DFT results

Crystal & Space group & Case & Theory & Remark & Effective mass of electrons [m_0] & expt. \\
\hline
monoclinic ordered GeS₀.₅Se₀.₂₅Te₀.₂₅ & Pm, #6 & -1% biaxial strain in the (001) plane & LDA & doubtful & 0.26 & - \\
B2NP & P3m1 & - & r2SCAN & - & 0.41 & - \\
NaInSTe & I212121 & - & PBEsol & - & 0.20 & - \\
tetragonal TaSbO₅ & I4mm, #107 & at 8 GPa & r²SCAN+rVV10 & - & 1.14 & - \\
monoclinic Hf₂SiN₄ & Cc, #9 & - & PBE & - & 1.48 & - \\
orthorhombic TaVO₅ (tantalum vanadium oxide) & Pmm2, #25 & +3% shear strain between [010] and [001] & LDA & - & 2.04 & - \\
SiGe & Cm & -1% biaxial strain in the (010) plane & PBEsol & - & 0.26 & - \\
trigonal Zn₃Sn₅S₇Se & P3m1, #156 & - & PBE & doubtful: the gap is so narrow that the bands may be inverted & 1.07 & - \\
cubic cesium hexafluoroaluminate & - & +1% uniaxial strain along [111] & PBEsol & - & 0.43 & - \\
SiO2 & C2/c & -0.75% biaxial strain in the (001) plane & PBEsol & - & 0.90 & SiO2 (amorphous): electron mass 0.5 m_e (film, tunnelling effective mass, thermally grown thin oxide, Fowler-Nordheim tunnelling) \\
tetragonal SnZnO₂ (tin zinc oxide) & P4mm, #99 & - & LDA+U & doubtful & 0.34 & - \\
cubic ordered Ge₀.₅Si₀.₅O₂ & F4̄3m, #216 & - & PBE & - & 0.48 & - \\
K2PtC2 & P-3m1 & - & LDA & - & 0.23 & - \\
1T-tin disulfide & - & -0.8% biaxial strain in the (0001) plane & PBE+D3(BJ) & - & 0.39 & - \\
KBeN & Cmce & - & PBE+D4 & - & 0.42 & - \\
K2Ca2AsBi & P4mm & - & PBE & - & 0.18 & - \\